DFT-PBEsol run on PdNiSi (space group #189), (10-10) surface, t_film = 5.3 Å finished: electron work function = 4.62 eV